Formula; Space group; Theory; Remark; ΔEf [eV per atom]; experiment
ZrMo3C4; #139; GAM; -; 0.5; -
Ga5AlP4Sb2; #25; PET-OMat-S (machine-learned potential); -; -0.3; -
Cd3Zn2S5; R3m; r2SCAN meta-GGA; -; -0.9; -
Hf2NbTiN2; Amm2; r²SCAN+D3(BJ); -; -1.3; -
cubic magnesium metasilicate perovskite; -; MACE-MPA-0 (machine-learned potential); -; -2.5; MgSiO3 (I): formation enthalpy = -1548.9 kJ/mol, or -3.2107 eV/atom (298.15 K, HF solution calorimetry)
Al4BP5; #160; r2SCAN meta-GGA; -; -0.5; -
VCr2; #139; RPA@PBEsol; doubtful: it includes the strain energy of another functional's geometry; -0.1; -
Zr2AgAl3; #166; GAM; -; -0.4; -
CsKPdSi2; #187; rev-vdW-DF2; -; 0.1; -
PbAsO2I; #63; MACE-MPA-0+D3(BJ) (machine-learned potential); -; -1.2; -
CaTlSbBr5Cl; #1; r2SCAN meta-GGA; -; -1.4; -
Cu3Ag; Cmmm; HSE06 hybrid DFT; -; 0.1; -
Cu2Ir; #63; MACE-MPA-0 (machine-learned potential); -; 0.2; -
Tl2In2BrCl5; #1; PET-OMAD-S (machine-learned potential); -; -1.0; -
Ag3AlIn2Te6; #5; SevenNet-0 (machine-learned potential); -; -0.3; -
Ti2NbAu; #123; PET-MAD-S 1.6 (machine-learned potential); -; -0.3; -